Calculated properties

[RPBE//rev-vdW-DF2] reaction Mo(acac)3(g) + 3/4 NH3(g) → Mo(s) + 3 CH3CHO(g) + 21/8 C2H4(g) + 3/4 HCN(g) + 3 CO(g), acac: acetylacetonate (remark: this method missed its lab check, putting depositions too far uphill): ZPE-uncorrected reaction energy (electronic energies only) = 6.72 eV, thermodynamic driving force as ΔG of reaction at 200 °C, each gas at 1 bar = -0.04 eV, thermodynamic driving force as ΔG of reaction at 300 °C, each gas at 1 bar = -1.30 eV, thermodynamic driving force as ΔG of reaction at 400 °C, each gas at 1 bar = -2.55 eV
[rev-vdW-DF2] the reaction Ru(cod)(CO)3(g) + 22 O3(g) → Ru(s) + 8 CO2(g) + 3 CO(g) + 22 O2(g) + 6 H2O(g), cod: 1,5-cyclooctadiene (remark: this method missed its lab check, putting depositions too far uphill): ZPE-uncorrected reaction energy (electronic energies only) = -71.99 eV, thermodynamic driving force as ΔG of reaction at 200 °C, each gas at 1 bar = -83.09 eV, thermodynamic driving force as ΔG of reaction at 300 °C, each gas at 1 bar = -85.44 eV, thermodynamic driving force as ΔG of reaction at 400 °C, each gas at 1 bar = -87.73 eV
[rev-vdW-DF2] reaction 1/2 [RhCl(PF3)2]2(g) + 1/2 H2(g) → Rh(s) + 2 PF3(g) + HCl(g) (remark: this method missed its lab check, putting depositions too far uphill): ZPE-uncorrected reaction energy (electronic energies only) = 1.05 eV, thermodynamic driving force as ΔG of reaction at 200 °C, each gas at 1 bar = -0.63 eV, thermodynamic driving force as ΔG of reaction at 300 °C, each gas at 1 bar = -0.95 eV, thermodynamic driving force as ΔG of reaction at 400 °C, each gas at 1 bar = -1.26 eV
[r2SCAN+rVV10//rev-vdW-DF2] reaction 1/2 [IrCl3]2(g) + 1/2 (CH3)2NNH2(g) → Ir(s) + HCN(g) + 3 HCl(g) (remark: this method missed its lab check, putting depositions too far uphill): ZPE-uncorrected reaction energy (electronic energies only) = -0.31 eV, thermodynamic driving force as ΔG of reaction at 200 °C, each gas at 1 bar = -2.70 eV, thermodynamic driving force as ΔG of reaction at 300 °C, each gas at 1 bar = -3.11 eV, thermodynamic driving force as ΔG of reaction at 400 °C, each gas at 1 bar = -3.53 eV
[optB88-vdW//rev-vdW-DF2] reaction 2 RuCl4(g) + 14 SiH3Cl(g) → Ru2Si3(s) + 11 SiCl2(g) + 21 H2(g) (remark: this method missed its lab check, putting depositions too far uphill): ZPE-uncorrected reaction energy (electronic energies only) = 1.86 eV, thermodynamic driving force as ΔG of reaction at 200 °C, each gas at 1 bar = -8.51 eV, thermodynamic driving force as ΔG of reaction at 300 °C, each gas at 1 bar = -10.43 eV, thermodynamic driving force as ΔG of reaction at 400 °C, each gas at 1 bar = -12.36 eV
[optB88-vdW//rev-vdW-DF2] reaction of gaseous MoF5 with 13/4 SiH4(g) to give solid MoSi2, 5/4 SiF4(g) and 13/2 H2(g) (remark: this method missed its lab check, putting depositions too far uphill): ZPE-uncorrected reaction energy (electronic energies only) = -7.04 eV, thermodynamic driving force as ΔG of reaction at 200 °C, each gas at 1 bar = -8.55 eV, thermodynamic driving force as ΔG of reaction at 300 °C, each gas at 1 bar = -8.83 eV, thermodynamic driving force as ΔG of reaction at 400 °C, each gas at 1 bar = -9.13 eV
[RPBE//rev-vdW-DF2] reaction Ti(N(CH3)2)4(g) + 3/2 [AlI3]2(g) + 5/2 H2(g) → Al3Ti(s) + 4 CH3NCH2(g) + 9 HI(g) (remark: this method missed its lab check, putting depositions too far uphill): ZPE-uncorrected reaction energy (electronic energies only) = 12.97 eV, thermodynamic driving force as ΔG of reaction at 200 °C, each gas at 1 bar = 6.50 eV, thermodynamic driving force as ΔG of reaction at 300 °C, each gas at 1 bar = 5.35 eV, thermodynamic driving force as ΔG of reaction at 400 °C, each gas at 1 bar = 4.21 eV
[RPBE//rev-vdW-DF2] reaction 13 NiSi(s) + Ni(CH2CHCH2)2(g) → 7 Ni2Si(s) + 6 SiC(s) + 5 H2(g) (remark: this method missed its lab check, putting depositions too far uphill): ZPE-uncorrected reaction energy (electronic energies only) = -0.91 eV, thermodynamic driving force as ΔG of reaction at 200 °C, each gas at 1 bar = -3.69 eV, thermodynamic driving force as ΔG of reaction at 300 °C, each gas at 1 bar = -4.08 eV, thermodynamic driving force as ΔG of reaction at 400 °C, each gas at 1 bar = -4.46 eV
[optB88-vdW//rev-vdW-DF2] the reaction Co(CH2CHCH2)(CO)3(g) + 2 SiH3CH3(g) → CoSi2(s) + 3/2 C2H4(g) + C2H2(g) + 3 CO(g) + 9/2 H2(g) (remark: this method missed its lab check, putting depositions too far uphill): ZPE-uncorrected reaction energy (electronic energies only) = 5.11 eV, thermodynamic driving force as ΔG of reaction at 200 °C, each gas at 1 bar = 0.23 eV, thermodynamic driving force as ΔG of reaction at 300 °C, each gas at 1 bar = -0.65 eV, thermodynamic driving force as ΔG of reaction at 400 °C, each gas at 1 bar = -1.53 eV
[r2SCAN+rVV10//rev-vdW-DF2] the reaction 7/4 NiSi2(s) + SiH3N(CH3)2(g) → 1/4 Si3N4(s) + 7/4 NiSi(s) + 2 SiC(s) + 9/2 H2(g) (remark: not checked against measurements): ZPE-uncorrected reaction energy (electronic energies only) = -2.15 eV, thermodynamic driving force as ΔG of reaction at 200 °C, each gas at 1 bar = -4.36 eV, thermodynamic driving force as ΔG of reaction at 300 °C, each gas at 1 bar = -4.67 eV, thermodynamic driving force as ΔG of reaction at 400 °C, each gas at 1 bar = -5.00 eV
[r2SCAN+rVV10//rev-vdW-DF2] reaction CoCl2(g) + CH3OH(g) → Co(s) + HCHO(g) + 2 HCl(g) (remark: this method missed its lab check, putting depositions too far uphill): ZPE-uncorrected reaction energy (electronic energies only) = 0.43 eV, thermodynamic driving force as ΔG of reaction at 200 °C, each gas at 1 bar = -0.26 eV, thermodynamic driving force as ΔG of reaction at 300 °C, each gas at 1 bar = -0.36 eV, thermodynamic driving force as ΔG of reaction at 400 °C, each gas at 1 bar = -0.45 eV